{"formula": "Si(111), with one H on each top Si atom, after 5.2 exchanges per nm² of H for Cl", "case": "one impact of a neutral 25 eV Ar atom, incident along the normal, aimed at a point 0.1 Å from the highest Si atom, on a line that passes 0.10 Å from H 1.5 Å above the top and 0.10 Å from Si at the top, slab at 0 K, depths below the host's highest atom, negative above it", "xc": "r²SCAN molecular dynamics", "remark": "one trajectory, not a mean", "distance of the incident particle from the nearest target atom 35.1 fs into the simulation [Å]": 1.96, "distance of the incident particle from the nearest target atom 46.5 fs into the simulation [Å]": 1.57, "distance of the incident particle from the nearest target atom 110 fs into the simulation [Å]": 3.14, "distance of the incident particle from the nearest target atom 193.6 fs into the simulation [Å]": 2.84, "distance of the incident particle from the nearest target atom 268.4 fs into the simulation [Å]": 3.38, "distance of the incident particle from the nearest target atom 308 fs into the simulation [Å]": 3.98}
{"formula": "reconstructed β-Si3N4(0001) surface, free of adsorbates", "case": "one impact of a neutral 25 eV N atom, θ = 0°, aim point 0.1 Å from the topmost Si, impact parameter 0.10 Å to an Si 0.6 Å below the top and 1.66 Å to an N at the top, T = 0 K, depth positive below the host's top atom, negative above", "xc": "r²SCAN molecular dynamics", "remark": "one trajectory, not a mean", "distance of the incident particle from the nearest target atom 0.5 fs into the simulation [Å]": 3.31, "distance of the incident particle from the nearest target atom 3.9 fs into the simulation [Å]": 2.78, "distance of the incident particle from the nearest target atom 7.3 fs into the simulation [Å]": 2.21, "distance of the incident particle from the nearest target atom 10.7 fs into the simulation [Å]": 1.59, "distance of the incident particle from the nearest target atom 14.2 fs into the simulation [Å]": 1.12, "distance of the incident particle from the nearest target atom 17.6 fs into the simulation [Å]": 1.46}
{"formula": "initially bare monoclinic HfO2(-111), after adding 10.7 HF per nm²", "case": "one impact of a neutral 25 eV Ar atom, normal incidence, impact parameters 1.26 Å to H (0.3 Å deep) and 1.79 Å to F (0.2 Å deep), slab at 0 K, depth measured from the topmost host atom, positive inward", "xc": "r²SCAN molecular dynamics", "remark": "one trajectory, not a mean", "distance of the incident particle from the nearest target atom 35.8 fs into the simulation [Å]": 1.69, "distance of the incident particle from the nearest target atom 44.8 fs into the simulation [Å]": 1.96, "distance of the incident particle from the nearest target atom 84.7 fs into the simulation [Å]": 2.18, "distance of the incident particle from the nearest target atom 118.7 fs into the simulation [Å]": 2.60, "distance of the incident particle from the nearest target atom 134.4 fs into the simulation [Å]": 2.82, "distance of the incident particle from the nearest target atom 166.2 fs into the simulation [Å]": 3.27}